formula, symmetry, case, theory, remark, result
MnP-type WP, Pnma, axes b < a < c, r2SCAN + Boltzmann transport with electron-phonon scattering, this method missed its lab check on Hall coefficients for a constant mean free path; so anisotropic that a polycrystal's value can lie far from the mean, "ordinary low-field Hall coefficient R_H for B ∥ a at 295 K (negative for electrons) -1.38 ×10⁻¹⁰ m³/C; weak-field ordinary Hall coefficient at 295 K with the magnetic field along the b axis -4.01 ×10⁻¹⁰ m³/C; initial slope dρ_H/dB of the ordinary Hall resistivity at 295 K for B ∥ c (negative if electron-like) 3.60 ×10⁻¹⁰ m³/C; directionally averaged low-field Hall coefficient R_0 at T = 295 K -0.595 ×10⁻¹⁰ m³/C; μ_Hall (295 K, e-ph scattering only, from direction-averaged quantities) 1.5 cm2/V·s"
RhSi, "P21/c, monoclinic", "r2SCAN structure, axes a < b < c", PBEsol + Boltzmann transport with a constant relaxation time, the same calculation in r2SCAN missed its lab check on Hall coefficients for a constant mean free path, directionally averaged low-field Hall coefficient R_0 at T = 295 K 15.2 ×10⁻¹⁰ m³/C
Sc2MgGa2, P4/mbm, r2SCAN structure, r2SCAN + Boltzmann transport with a constant relaxation time, this method missed its lab check on Hall coefficients for a constant mean free path, ordinary low-field Hall coefficient R_H for B ∥ a at 295 K (negative for electrons) 2.69 ×10⁻¹⁰ m³/C; initial slope dρ_H/dB of the ordinary Hall resistivity at 295 K for B ∥ c (negative if electron-like) -1.46 ×10⁻¹⁰ m³/C; directionally averaged low-field Hall coefficient R_0 at T = 295 K 1.31 ×10⁻¹⁰ m³/C
Au3In2, P-3m1, r2SCAN structure, LAK + Boltzmann transport with a constant relaxation time, the same calculation in r2SCAN missed its lab check on Hall coefficients for a constant mean free path; the lattice has imaginary phonons at 295 K in one or more functionals, ordinary low-field Hall coefficient R_H for B ∥ a at 295 K (negative for electrons) 1.30 ×10⁻¹⁰ m³/C; initial slope dρ_H/dB of the ordinary Hall resistivity at 295 K for B ∥ c (negative if electron-like) 0.895 ×10⁻¹⁰ m³/C; directionally averaged low-field Hall coefficient R_0 at T = 295 K 1.17 ×10⁻¹⁰ m³/C
Nb5Pd4P4, I4/m, r2SCAN structure, HSE06 + Boltzmann transport with a constant mean free path, the same calculation in r2SCAN missed its lab check, ordinary low-field Hall coefficient R_H for B ∥ a at 295 K (negative for electrons) 0.766 ×10⁻¹⁰ m³/C; initial slope dρ_H/dB of the ordinary Hall resistivity at 295 K for B ∥ c (negative if electron-like) 9.29 ×10⁻¹⁰ m³/C; directionally averaged low-field Hall coefficient R_0 at T = 295 K 3.61 ×10⁻¹⁰ m³/C
CrGa4, "Im-3m, cubic", r2SCAN structure, HSE06 + Boltzmann transport with a constant mean free path, "the same calculation in r2SCAN missed its lab check; its Fermi surface is small, so slight doping could change this greatly; the mean Hall coefficient's sign depends on the scattering that is assumed; may not be converged", "295 K ordinary Hall coeff. (low field, − for electrons, + for holes) 104 ×10⁻¹⁰ m³/C"
BaMg2Sn2, "P4/nmm, tetragonal", r2SCAN structure, r2SCAN + Boltzmann transport with a constant mean free path, this method missed its lab check; a component's sign depends on the scattering that is assumed; may not be converged; so anisotropic that a polycrystal's value can lie far from the mean, ordinary low-field Hall coefficient R_H for B ∥ a at 295 K (negative for electrons) 0.953 ×10⁻¹⁰ m³/C; initial slope dρ_H/dB of the ordinary Hall resistivity at 295 K for B ∥ c (negative if electron-like) 5.70 ×10⁻¹⁰ m³/C; directionally averaged low-field Hall coefficient R_0 at T = 295 K 2.54 ×10⁻¹⁰ m³/C
D022 Al3Nb, I4/mmm, r2SCAN structure, r2SCAN + Boltzmann transport with a constant relaxation time, this method missed its lab check on Hall coefficients for a constant mean free path; the mean Hall coefficient's sign depends on the scattering that is assumed, ordinary low-field Hall coefficient R_H for B ∥ a at 295 K (negative for electrons) -68.1 ×10⁻¹⁰ m³/C; initial slope dρ_H/dB of the ordinary Hall resistivity at 295 K for B ∥ c (negative if electron-like) 44.1 ×10⁻¹⁰ m³/C; directionally averaged low-field Hall coefficient R_0 at T = 295 K -30.7 ×10⁻¹⁰ m³/C
Zr3Cu4Si2, "P-62m, hexagonal", r2SCAN structure, r2SCAN + Boltzmann transport with a constant mean free path, this method missed its lab check; a component's sign depends on the scattering that is assumed, ordinary low-field Hall coefficient R_H for B ∥ a at 295 K (negative for electrons) -9.25 ×10⁻¹⁰ m³/C; initial slope dρ_H/dB of the ordinary Hall resistivity at 295 K for B ∥ c (negative if electron-like) -2.77 ×10⁻¹⁰ m³/C; directionally averaged low-field Hall coefficient R_0 at T = 295 K -7.09 ×10⁻¹⁰ m³/C
Ca2Ag7, "Cmcm, orthorhombic", "r2SCAN structure, axes b < a < c", r2SCAN + SOC + Boltzmann transport with a constant relaxation time, the same calculation in r2SCAN missed its lab check on Hall coefficients for a constant mean free path, ordinary low-field Hall coefficient R_H for B ∥ a at 295 K (negative for electrons) 2.99 ×10⁻¹⁰ m³/C; weak-field ordinary Hall coefficient at 295 K with the magnetic field along the b axis 1.13 ×10⁻¹⁰ m³/C; initial slope dρ_H/dB of the ordinary Hall resistivity at 295 K for B ∥ c (negative if electron-like) 4.67 ×10⁻¹⁰ m³/C; directionally averaged low-field Hall coefficient R_0 at T = 295 K 2.93 ×10⁻¹⁰ m³/C
jacutingaite (HgPt2Se3), -, r2SCAN structure, r2SCAN + Boltzmann transport with a constant relaxation time, this method missed its lab check on Hall coefficients for a constant mean free path, ordinary low-field Hall coefficient R_H for B ∥ a at 295 K (negative for electrons) -105 ×10⁻¹⁰ m³/C; initial slope dρ_H/dB of the ordinary Hall resistivity at 295 K for B ∥ c (negative if electron-like) -95.8 ×10⁻¹⁰ m³/C; directionally averaged low-field Hall coefficient R_0 at T = 295 K -102 ×10⁻¹⁰ m³/C
TaGe2, "P6222, hexagonal", r2SCAN structure, r2SCAN + Boltzmann transport with a constant relaxation time, this method missed its lab check on Hall coefficients for a constant mean free path, ordinary low-field Hall coefficient R_H for B ∥ a at 295 K (negative for electrons) 1.15 ×10⁻¹⁰ m³/C; initial slope dρ_H/dB of the ordinary Hall resistivity at 295 K for B ∥ c (negative if electron-like) 0.679 ×10⁻¹⁰ m³/C; directionally averaged low-field Hall coefficient R_0 at T = 295 K 0.995 ×10⁻¹⁰ m³/C
β-LiSn, "I41/amd, tetragonal", r2SCAN structure, r2SCAN + Boltzmann transport with a constant mean free path, this method missed its lab check, ordinary low-field Hall coefficient R_H for B ∥ a at 295 K (negative for electrons) 6.33 ×10⁻¹⁰ m³/C; initial slope dρ_H/dB of the ordinary Hall resistivity at 295 K for B ∥ c (negative if electron-like) 2.08 ×10⁻¹⁰ m³/C; directionally averaged low-field Hall coefficient R_0 at T = 295 K 4.92 ×10⁻¹⁰ m³/C
L12 TaRh3, -, r2SCAN structure, r2SCAN + SOC + Boltzmann transport with a constant relaxation time, the same calculation in r2SCAN missed its lab check on Hall coefficients for a constant mean free path, "295 K ordinary Hall coeff. (low field, − for electrons, + for holes) 2.80 ×10⁻¹⁰ m³/C"
LaPdCd2, "Cmcm, orthorhombic", "r2SCAN structure, axes a < c < b", r2SCAN + Boltzmann transport with a constant relaxation time, this method missed its lab check on Hall coefficients for a constant mean free path; a component's sign depends on the scattering that is assumed; so anisotropic that a polycrystal's value can lie far from the mean, ordinary low-field Hall coefficient R_H for B ∥ a at 295 K (negative for electrons) -0.585 ×10⁻¹⁰ m³/C; weak-field ordinary Hall coefficient at 295 K with the magnetic field along the b axis 3.34 ×10⁻¹⁰ m³/C; initial slope dρ_H/dB of the ordinary Hall resistivity at 295 K for B ∥ c (negative if electron-like) 2.79 ×10⁻¹⁰ m³/C; directionally averaged low-field Hall coefficient R_0 at T = 295 K 1.85 ×10⁻¹⁰ m³/C
Cs5Cd2Tl11, "Amm2, orthorhombic", "r2SCAN structure, axes a < c < b", HSE06 + Boltzmann transport with a constant relaxation time, the same calculation in r2SCAN missed its lab check on Hall coefficients for a constant mean free path; so anisotropic that a polycrystal's value can lie far from the mean, ordinary low-field Hall coefficient R_H for B ∥ a at 295 K (negative for electrons) 149 ×10⁻¹⁰ m³/C; weak-field ordinary Hall coefficient at 295 K with the magnetic field along the b axis 34.3 ×10⁻¹⁰ m³/C; initial slope dρ_H/dB of the ordinary Hall resistivity at 295 K for B ∥ c (negative if electron-like) 31.6 ×10⁻¹⁰ m³/C; directionally averaged low-field Hall coefficient R_0 at T = 295 K 71.8 ×10⁻¹⁰ m³/C
LaPdTl, P-62m, r2SCAN structure, LAK + Boltzmann transport with a constant mean free path, the same calculation in r2SCAN missed its lab check; so anisotropic that a polycrystal's value can lie far from the mean, ordinary low-field Hall coefficient R_H for B ∥ a at 295 K (negative for electrons) 1.64 ×10⁻¹⁰ m³/C; initial slope dρ_H/dB of the ordinary Hall resistivity at 295 K for B ∥ c (negative if electron-like) 11.0 ×10⁻¹⁰ m³/C; directionally averaged low-field Hall coefficient R_0 at T = 295 K 4.75 ×10⁻¹⁰ m³/C
CaCu5-type SrCu5, P6/mmm, r2SCAN structure, r2SCAN + SOC + Boltzmann transport with a constant mean free path, the same calculation in r2SCAN missed its lab check; a component's sign depends on the scattering that is assumed, ordinary low-field Hall coefficient R_H for B ∥ a at 295 K (negative for electrons) -0.418 ×10⁻¹⁰ m³/C; initial slope dρ_H/dB of the ordinary Hall resistivity at 295 K for B ∥ c (negative if electron-like) -2.79 ×10⁻¹⁰ m³/C; directionally averaged low-field Hall coefficient R_0 at T = 295 K -1.21 ×10⁻¹⁰ m³/C
KAu4In6, "P-6m2, hexagonal", r2SCAN structure, r2SCAN + Boltzmann transport with a constant mean free path, this method missed its lab check, ordinary low-field Hall coefficient R_H for B ∥ a at 295 K (negative for electrons) 1.70 ×10⁻¹⁰ m³/C; initial slope dρ_H/dB of the ordinary Hall resistivity at 295 K for B ∥ c (negative if electron-like) 8.20 ×10⁻¹⁰ m³/C; directionally averaged low-field Hall coefficient R_0 at T = 295 K 3.86 ×10⁻¹⁰ m³/C
Ti6Ge5, "Ibam, orthorhombic", "r2SCAN structure, axes c < a < b", HSE06 + Boltzmann transport with a constant relaxation time, the same calculation in r2SCAN missed its lab check on Hall coefficients for a constant mean free path; the mean Hall coefficient's sign depends on the scattering that is assumed; so anisotropic that a polycrystal's value can lie far from the mean, ordinary low-field Hall coefficient R_H for B ∥ a at 295 K (negative for electrons) 8.00 ×10⁻¹⁰ m³/C; weak-field ordinary Hall coefficient at 295 K with the magnetic field along the b axis 0.367 ×10⁻¹⁰ m³/C; initial slope dρ_H/dB of the ordinary Hall resistivity at 295 K for B ∥ c (negative if electron-like) -1.37 ×10⁻¹⁰ m³/C; directionally averaged low-field Hall coefficient R_0 at T = 295 K 2.33 ×10⁻¹⁰ m³/C
Hf2Pd2In, "P4/mbm, tetragonal", r2SCAN structure, r2SCAN + SOC + Boltzmann transport with a constant mean free path, the same calculation in r2SCAN missed its lab check; so anisotropic that a polycrystal's value can lie far from the mean, ordinary low-field Hall coefficient R_H for B ∥ a at 295 K (negative for electrons) 0.454 ×10⁻¹⁰ m³/C; initial slope dρ_H/dB of the ordinary Hall resistivity at 295 K for B ∥ c (negative if electron-like) 6.25 ×10⁻¹⁰ m³/C; directionally averaged low-field Hall coefficient R_0 at T = 295 K 2.39 ×10⁻¹⁰ m³/C
Mo2RuB2, "Pnnm, orthorhombic", "r2SCAN structure, axes c < a < b", LAK + Boltzmann transport with a constant relaxation time, the same calculation in r2SCAN missed its lab check on Hall coefficients for a constant mean free path; the mean Hall coefficient's sign depends on the scattering that is assumed; so anisotropic that a polycrystal's value can lie far from the mean, ordinary low-field Hall coefficient R_H for B ∥ a at 295 K (negative for electrons) -2.43 ×10⁻¹⁰ m³/C; weak-field ordinary Hall coefficient at 295 K with the magnetic field along the b axis -0.222 ×10⁻¹⁰ m³/C; initial slope dρ_H/dB of the ordinary Hall resistivity at 295 K for B ∥ c (negative if electron-like) 0.391 ×10⁻¹⁰ m³/C; directionally averaged low-field Hall coefficient R_0 at T = 295 K -0.754 ×10⁻¹⁰ m³/C
Ru2B3, "P63/mmc, hexagonal", r2SCAN structure, r2SCAN + Boltzmann transport with a constant relaxation time, this method missed its lab check on Hall coefficients for a constant mean free path; a component's sign depends on the scattering that is assumed, ordinary low-field Hall coefficient R_H for B ∥ a at 295 K (negative for electrons) 3.49 ×10⁻¹⁰ m³/C; initial slope dρ_H/dB of the ordinary Hall resistivity at 295 K for B ∥ c (negative if electron-like) 0.628 ×10⁻¹⁰ m³/C; directionally averaged low-field Hall coefficient R_0 at T = 295 K 2.54 ×10⁻¹⁰ m³/C
Ba2Cd3Bi4, "Cmce, orthorhombic", "r2SCAN structure, axes a < c < b", r2SCAN + Boltzmann transport with a constant relaxation time, "this method missed its lab check on Hall coefficients for a constant mean free path; without dispersion, so weakly bound layers or chains may lie too far apart; the mean Hall coefficient's sign depends on the scattering that is assumed; may not be converged; so anisotropic that a polycrystal's value can lie far from the mean", ordinary low-field Hall coefficient R_H for B ∥ a at 295 K (negative for electrons) -20.6 ×10⁻¹⁰ m³/C; weak-field ordinary Hall coefficient at 295 K with the magnetic field along the b axis -0.789 ×10⁻¹⁰ m³/C; initial slope dρ_H/dB of the ordinary Hall resistivity at 295 K for B ∥ c (negative if electron-like) -5.42 ×10⁻¹⁰ m³/C; directionally averaged low-field Hall coefficient R_0 at T = 295 K -8.94 ×10⁻¹⁰ m³/C
rhombohedral Ni3Se2, -, r2SCAN structure, PBEsol + Boltzmann transport with a constant relaxation time, the same calculation in r2SCAN missed its lab check on Hall coefficients for a constant mean free path, ordinary low-field Hall coefficient R_H for B ∥ a at 295 K (negative for electrons) -1.85 ×10⁻¹⁰ m³/C; initial slope dρ_H/dB of the ordinary Hall resistivity at 295 K for B ∥ c (negative if electron-like) -1.06 ×10⁻¹⁰ m³/C; directionally averaged low-field Hall coefficient R_0 at T = 295 K -1.59 ×10⁻¹⁰ m³/C
BaPb, "Cmcm, orthorhombic", axes c < a < b, RPBE + Boltzmann transport with electron-phonon scattering, the same calculation in r2SCAN missed its lab check on Hall coefficients for a constant mean free path; so anisotropic that a polycrystal's value can lie far from the mean, "ordinary low-field Hall coefficient R_H for B ∥ a at 295 K (negative for electrons) -28.2 ×10⁻¹⁰ m³/C; weak-field ordinary Hall coefficient at 295 K with the magnetic field along the b axis -6.05 ×10⁻¹⁰ m³/C; initial slope dρ_H/dB of the ordinary Hall resistivity at 295 K for B ∥ c (negative if electron-like) -29.3 ×10⁻¹⁰ m³/C; directionally averaged low-field Hall coefficient R_0 at T = 295 K -21.2 ×10⁻¹⁰ m³/C; μ_Hall (295 K, e-ph scattering only, from direction-averaged quantities) 40 cm2/V·s"
Ta5Ni4P4, "I4/m, tetragonal", r2SCAN structure, LAK + Boltzmann transport with a constant mean free path, the same calculation in r2SCAN missed its lab check, ordinary low-field Hall coefficient R_H for B ∥ a at 295 K (negative for electrons) 2.86 ×10⁻¹⁰ m³/C; initial slope dρ_H/dB of the ordinary Hall resistivity at 295 K for B ∥ c (negative if electron-like) 1.81 ×10⁻¹⁰ m³/C; directionally averaged low-field Hall coefficient R_0 at T = 295 K 2.51 ×10⁻¹⁰ m³/C
C15 NbBe2, -, r2SCAN structure, PBEsol + Boltzmann transport with a constant relaxation time, the same calculation in r2SCAN missed its lab check on Hall coefficients for a constant mean free path, "295 K ordinary Hall coeff. (low field, − for electrons, + for holes) -2.64 ×10⁻¹⁰ m³/C"
ZrSn2, Fddd, "r2SCAN structure, axes a < b < c", PBEsol + Boltzmann transport with a constant mean free path, the same calculation in r2SCAN missed its lab check; the mean Hall coefficient's sign depends on the scattering that is assumed, ordinary low-field Hall coefficient R_H for B ∥ a at 295 K (negative for electrons) 2.43 ×10⁻¹⁰ m³/C; weak-field ordinary Hall coefficient at 295 K with the magnetic field along the b axis 1.57 ×10⁻¹⁰ m³/C; initial slope dρ_H/dB of the ordinary Hall resistivity at 295 K for B ∥ c (negative if electron-like) 0.738 ×10⁻¹⁰ m³/C; directionally averaged low-field Hall coefficient R_0 at T = 295 K 1.58 ×10⁻¹⁰ m³/C
ScPtIn, "P-62m, hexagonal", r2SCAN structure, PBEsol + Boltzmann transport with a constant relaxation time, the same calculation in r2SCAN missed its lab check on Hall coefficients for a constant mean free path; so anisotropic that a polycrystal's value can lie far from the mean, ordinary low-field Hall coefficient R_H for B ∥ a at 295 K (negative for electrons) 1.76 ×10⁻¹⁰ m³/C; initial slope dρ_H/dB of the ordinary Hall resistivity at 295 K for B ∥ c (negative if electron-like) 15.5 ×10⁻¹⁰ m³/C; directionally averaged low-field Hall coefficient R_0 at T = 295 K 6.33 ×10⁻¹⁰ m³/C
LiBi, P4/mmm, r2SCAN structure, r2SCAN + Boltzmann transport with a constant mean free path, this method missed its lab check; a component's sign depends on the scattering that is assumed; so anisotropic that a polycrystal's value can lie far from the mean, ordinary low-field Hall coefficient R_H for B ∥ a at 295 K (negative for electrons) 1.47 ×10⁻¹⁰ m³/C; initial slope dρ_H/dB of the ordinary Hall resistivity at 295 K for B ∥ c (negative if electron-like) -0.348 ×10⁻¹⁰ m³/C; directionally averaged low-field Hall coefficient R_0 at T = 295 K 0.863 ×10⁻¹⁰ m³/C
tetragonal Mo2B, -, r2SCAN structure, LAK + Boltzmann transport with a constant mean free path, the same calculation in r2SCAN missed its lab check; the lattice has imaginary phonons at 295 K in one or more functionals, ordinary low-field Hall coefficient R_H for B ∥ a at 295 K (negative for electrons) -2.26 ×10⁻¹⁰ m³/C; initial slope dρ_H/dB of the ordinary Hall resistivity at 295 K for B ∥ c (negative if electron-like) -0.801 ×10⁻¹⁰ m³/C; directionally averaged low-field Hall coefficient R_0 at T = 295 K -1.77 ×10⁻¹⁰ m³/C